At the r²SCAN+rVV10 level, OsTe2 [Pa-3] shows a magnetization M of 0.00 μB/atom.